First-principles data

Task: estimate the rev-vdW-DF2 result for HfCp(NMe2)3 adsorbed on bare Rh(111) (molecularly adsorbed at 1.01 per nm²).
Answer: shortest bond from adsorbate N to surface Rh 2.16 Å

Q: What does one-shot HSE06 on r²SCAN+rVV10 orbitals and geometries give for a free-standing β-Ga2O3 (001) slab (C2/m phase) with 6 cation layers (12.2 × 3.0 × 5.8 Å cell setting, 2×1 lateral supercell, uptake of 4 H2O per 37 Å² of each surface) (remark: not checked against measurements; some molecules are loosely bound and turn easily; sensitive to the arrangement of H; the k-mesh can miss a band edge)?
A: The ionisation energy (mean of both faces) is 8.18 eV, the electron affinity (mean of both faces) is 3.77 eV and the calculated band gap (counting any surface states) is 4.41 eV.

Task: estimate the r²SCAN result for interstitial Cu (Cu_i) in zinc blende SiC.
Answer: Bader charge of the Cu atom (defect charge +1) 0.33 e

Q: What does HSE06 (relaxed in HSE06) give for interstitial O2 in an amorphous In–Ga–Zn oxide with atomic ratio In:Ga:Zn = 2:1:2 (void-adjacent sites (mean), Fermi energy at the CB minimum, w.r.t. O2 gas) (remark: a learned potential made the glass; not checked against measurements, and a related check on crystals missed; without dispersion)?
A: The formation energy (charge 0) is 1.17 eV, the formation energy (charge -1) is 0.54 eV and the formation energy (charge -2) is 0.28 eV.